## BaNiCo3O8 [R-3m]
r2SCAN+U results
vibrational free energy (50 K): 75 meV/atom
vibrational free energy (100 K): 74 meV/atom
vibrational free energy (200 K): 67 meV/atom
vibrational free energy (298 K): 53 meV/atom
vibrational free energy (600 K): -22 meV/atom
vibrational free energy (1000 K): -177 meV/atom

## GaN (gallium mononitride) [P4_2/mnm]
r2SCAN meta-GGA results
vibrational free energy (50 K): 77 meV/atom
vibrational free energy (100 K): 76 meV/atom
vibrational free energy (200 K): 69 meV/atom
vibrational free energy (298 K): 55 meV/atom
vibrational free energy (600 K): -20 meV/atom
vibrational free energy (1000 K): -175 meV/atom

## ZnS (zinc monosulfide) [P3m1]
r2SCAN meta-GGA results
vibrational free energy (50 K): 39 meV/atom
vibrational free energy (100 K): 36 meV/atom
vibrational free energy (200 K): 20 meV/atom
vibrational free energy (298 K): -6 meV/atom
vibrational free energy (600 K): -126 meV/atom
vibrational free energy (1000 K): -344 meV/atom

## VHfGe [I4/mmm]
r2SCAN meta-GGA results
vibrational free energy (50 K): 35 meV/atom
vibrational free energy (100 K): 32 meV/atom
vibrational free energy (200 K): 16 meV/atom
vibrational free energy (298 K): -11 meV/atom
vibrational free energy (600 K): -134 meV/atom
vibrational free energy (1000 K): -357 meV/atom

## TiAs (titanium monoarsenide) [P6_3/mmc]
r2SCAN meta-GGA results
vibrational free energy (50 K): 38 meV/atom
vibrational free energy (100 K): 36 meV/atom
vibrational free energy (200 K): 22 meV/atom
vibrational free energy (298 K): -2 meV/atom
vibrational free energy (600 K): -118 meV/atom
vibrational free energy (1000 K): -331 meV/atom

## HfPbS3 [Pnma]
r2SCAN+rVV10 results
vibrational free energy (50 K): 32 meV/atom
vibrational free energy (100 K): 27 meV/atom
vibrational free energy (200 K): 6 meV/atom
vibrational free energy (298 K): -26 meV/atom
vibrational free energy (600 K): -165 meV/atom
vibrational free energy (1000 K): -409 meV/atom

## Al2Si2O7 [C2/c]
r2SCAN meta-GGA results
vibrational free energy (50 K): 100 meV/atom
vibrational free energy (100 K): 100 meV/atom
vibrational free energy (200 K): 95 meV/atom
vibrational free energy (298 K): 86 meV/atom
vibrational free energy (600 K): 27 meV/atom
vibrational free energy (1000 K): -102 meV/atom

## CsHBrCl [Ima2]
r2SCAN+rVV10 results
vibrational free energy (50 K): 52 meV/atom
vibrational free energy (100 K): 43 meV/atom
vibrational free energy (200 K): 15 meV/atom
vibrational free energy (298 K): -23 meV/atom
vibrational free energy (600 K): -177 meV/atom
vibrational free energy (1000 K): -435 meV/atom

## Zn2Ca [Imma]
r2SCAN meta-GGA results
vibrational free energy (50 K): 24 meV/atom
vibrational free energy (100 K): 19 meV/atom
vibrational free energy (200 K): -4 meV/atom
vibrational free energy (298 K): -38 meV/atom
vibrational free energy (600 K): -188 meV/atom
vibrational free energy (1000 K): -446 meV/atom

## WZrBaO6 [P-31c]
r2SCAN meta-GGA results
vibrational free energy (50 K): 64 meV/atom
vibrational free energy (100 K): 61 meV/atom
vibrational free energy (200 K): 48 meV/atom
vibrational free energy (298 K): 28 meV/atom
vibrational free energy (600 K): -70 meV/atom
vibrational free energy (1000 K): -256 meV/atom

## ZrY2O5 [Pnma]
r2SCAN meta-GGA results
vibrational free energy (50 K): 64 meV/atom
vibrational free energy (100 K): 62 meV/atom
vibrational free energy (200 K): 55 meV/atom
vibrational free energy (298 K): 39 meV/atom
vibrational free energy (600 K): -45 meV/atom
vibrational free energy (1000 K): -212 meV/atom

## RuSrBa2O6 [I4/m]
r2SCAN meta-GGA results
vibrational free energy (50 K): 50 meV/atom
vibrational free energy (100 K): 46 meV/atom
vibrational free energy (200 K): 31 meV/atom
vibrational free energy (298 K): 7 meV/atom
vibrational free energy (600 K): -107 meV/atom
vibrational free energy (1000 K): -314 meV/atom